Calculated properties

HSE06 predicts that monoclinic La2Co2Si2C in #12 has a sizes of the largest moments within atomic spheres (Co) of 1.36 μB.
r2SCAN+rVV10 shifted to the HSE06 gap gives tetragonal K5PtO2Te in #123 a refractive index at 589 nm (across c) of 1.87 and a refractive index at 589 nm (along c) of 2.05.
r2SCAN gives orthorhombic Ca3Mg4Si4 in #71 an electrons per atom (filled shells, Si 3p) of 4.3 and a band centre from the Fermi level (filled shells, Si 3p) of -2.49 eV.
r2SCAN+SOC gives orthorhombic TlLuBeS3 in #63 a valence spin splitting of 0.00 meV, a valence spin splitting coefficient α of 0.00 eV Å, a conduction spin splitting of 0.00 meV and a conduction spin splitting coefficient α of 0.00 eV Å.
r2SCAN predicts that tetragonal Cu5GeP in #123 has an interband ε2 (0.5 eV) of 43, an interband ε2 (0.75 eV) of 31, an interband ε2 (1 eV) of 16, an interband ε2 (1.25 eV) of 13, an interband ε2 (1.5 eV) of 9.4 and an interband ε2 (2 eV) of 8.2.
HSE06 gives rhombohedral Li2CaSnBr6 in #146 a calculated least direct gap of 4.06 eV, a calculated band gap with spin-orbit coupling of 3.93 eV and a calculated least direct gap with spin-orbit coupling of 3.98 eV.
r2SCAN+U shifted to the HSE06 gap predicts that trigonal AcNiReO6 in #149 has a calculated onset above band gap of 0.06 eV, an onset of direct absorption at 10 per μm of 3.05 eV, a direct absorption at 589 nm of 0.00 per μm and an efficiency of an ideal solar cell 0.5 μm thick by direct absorption of 13.2 %.
r2SCAN predicts that monoclinic Ba3Ga2Al4 in #12 has a calculated band gap of 0.00 eV.